Within PBEsol, Pt6GeSi [P4/mmm] (at 1.5 GPa) is found to have a density of states within about 0.2 eV of the Fermi level of 0.364 states/eV per atom.